Calculated properties

We ran r²SCAN on Sc segregated at the Σ3 (111)[1$\bar{1}$0] symmetric tilt grain boundary in fcc Cu (Cu-site substitution, d = 2.1 Å from the GB plane, GB area per solute 0.66 nm²) (remark: this method missed its lab check) and found that its segregation energy from substitutional solution in bulk copper (negative when the solute is bound) is 0.05 eV.